Simulation summary

PBEsol run on (1 0 0)-oriented monoclinic Pt8PdAl2 surface (space group No. 12), film thickness 13.3 Å finished: work function = 4.92 eV
PBEsol run on monoclinic Cd8SO4SeTe2 (space group No. 6) finished: calculated band gap = 0.00 eV
PBEsol run on (0 0 1)-oriented tetragonal Hf2Ir surface (space group No. 139), film thickness 20.8 Å finished: work function = 4.24 eV
PET-MAD-S 1.6+D3(BJ) (machine-learned potential) run on orthorhombic ordered Sn0.5Ge0.125Si0.375 (space group No. 38), Va_Sn^× (next to 2 Si and 2 Sn), 32-atom supercell, referenced to the pure elements finished: defect formation enthalpy ΔHf = 2.56 eV
optPBE-vdW run on monoclinic NbAu5 (space group No. 10) finished: density of states within about 0.4 eV of the Fermi energy = 0.807 states/eV per atom
PBEsol run on cubic ordered CuI0.25Cl0.75 (space group No. 215) finished: bulk modulus B0 = 59 GPa
r2SCAN run on tetragonal Hf12TiAl3 (space group No. 123), Cd_Al (site 1 of 2), site fraction 1/6 finished: lattice parameter along the a axis = 4.353 Å, lattice parameter c = 17.40 Å, mean dopant–neighbour distance over the 12 closest atoms = 3.096 Å, relative change in volume per atom = 0.612 %
HSE06 run on Cr2Mn3Al (space group P4/mmm), Mo substituting for Cr, 1 in 8 finished: density of states within about 0.4 eV of the Fermi energy = 0.261 states/eV per atom
r2SCAN run on HfZrGe2 (space group Pmc21) finished: lattice parameter along the a axis = 3.910 Å, unit cell dimension b = 5.370 Å, lattice parameter c = 7.037 Å
PBEsol run on orthorhombic Mg3MnN3 (space group No. 63), O_N (6-fold site), site fraction 1/12 finished: substitution energy = -2.12 eV
PBEsol run on orthorhombic ordered Hf0.5Zr1.5N (space group No. 38) finished: calculated band gap = 0.00 eV
PBEsol run on (1 0 0)-oriented orthorhombic WAg surface (space group No. 67), film thickness 7.9 Å finished: work function = 4.13 eV
PBEsol run on Ag2ZnZrSe4 (space group Fmm2) finished: median photon energy of the optical transitions = 3.675 eV
MS1 run on monoclinic Sn3PtS7Se (space group No. 8), Sb_Sn (next to 6 S), site fraction 1/6 (remark: doubtful: the moment doesn't fit the electron count, so bands are partly filled on this k-mesh) finished: total spin moment per cell = 0.560 Bohr magnetons, largest local magnetic moment (spin contribution) = 0.081 Bohr magnetons
r2SCAN+SOC run on Rb₂KCu₃As₂ (space group R3̄m), neutral antisite potassium on the rubidium sublattice, 32-atom cell finished: calculated widest DOS gap near the Fermi level EF = 1.568 eV, calculated highest occupied to lowest unoccupied eigenvalue gap = 1.568 eV
HSE06+D3(BJ) run on triclinic PdSe6Br2 (space group No. 2), S_Br, site fraction 1/6 (remark: doubtful: it includes the strain energy of another functional's geometry) finished: substitution energy = 1.22 eV
HSE06 run on MnAl (space group P4/mmm), (101) surface, 8.5 Å film (remark: doubtful: it includes the strain energy of another functional's geometry) finished: surface energy γ = 1.26 J/m^2
AM05 run on tetragonal Ag2CuSbSe4 (space group No. 121), Li_Ag, site fraction 1/8 finished: density of states within about 0.4 eV of the Fermi energy = 0.327 states/eV per atom
vdW-DF run on orthorhombic TiTaCoRuAl4 (space group No. 25) finished: density of states within about 0.4 eV of the Fermi energy = 0.667 states/eV per atom
HSE06 run on hexagonal Hf5ZrO6 (space group No. 174) finished: formation energy = -2.68 eV per atom
HISS run on zinc blende indium(III) antimonide finished: calculated widest DOS gap near the Fermi level EF = 0.614 eV, calculated highest occupied to lowest unoccupied eigenvalue gap = 0.614 eV [observed: band gap = 0.17 eV (sphalerite, 300 K, direct)]
r2SCAN run on orthorhombic La3Y5ScGa6 (space group No. 22) finished: calculated density = 5.436 g/cm^3, average distance from each atom to its closest neighbor = 2.875 Å, lattice parameter along the a axis = 6.509 Å, unit cell dimension b = 12.73 Å, lattice parameter c = 19.53 Å, average distance from Sc to its 8 nearest neighbors = 3.101 Å
HSE06 run on (0 1 0)-oriented orthorhombic In2AlN2P surface (space group No. 44), film thickness 5.0 Å (remark: doubtful) finished: work function = 3.98 eV
HSE06 run on hexagonal SrMgZn (space group No. 187), Cd_Zn, site fraction 1/12 finished: density of states within about 0.4 eV of the Fermi energy = 0.639 states/eV per atom